crystal  space group  method  extinction ratio of the wire grid at 365 nm [dB]  pass-axis transmittance of the wire grid at 365 nm [%]
Ag6Ca3In5  Immm  Meep, on r2SCAN  19.0  64